Computed values

[r²SCAN] K3Ni2O4 (Cmcm): net spin moment = 0.00 μB/atom
[PBE] RuFeNiAl (F-43m): net spin moment = 1.04 μB/atom